SevenNet-l3i5 (machine-learned potential) predicts that Ba2HgO2Cl2 [C2/m] has a volume per atom of 26 Å^3/atom.